Computed values

Experiment gives AgBr (phase not stated) a smallest direct gap of 4.44 eV (4.2 K, exciton peak plus binding energy, optical absorption). At the HSE06 hybrid DFT level, bromargyrite (AgBr) shows a calculated smallest direct band-gap energy Eg,dir of 3.87 eV. At the DFT (PBE) level, Ge2Pd (#205) shows a magnetization M of 0.00 μB per atom. At the HSE06 hybrid DFT level, BaCs2I6Sr (#11) shows a calculated smallest direct band-gap energy Eg,dir of 4.48 eV. At the DFT (PBE) level, Be6N2O3 (#160) shows a bulk modulus B0 of 208 GPa.